Calculated properties

compound, symmetry, system, observed, functional, formation energy from the elements [eV atom⁻¹]
CoRh(BO₃)₂, R-3, spin-restricted, -, r2SCAN+U, -1.87
NaHS, P213, -, "NaHS (II, R-3m): formation enthalpy = -56.5 kcal/mol, or -0.817 eV/atom", r²SCAN, -0.79
BeCrO₄, F-43m, -, -, r2SCAN+U, -2.03
TaIrGe, Pnma, -, -, r²SCAN, -0.50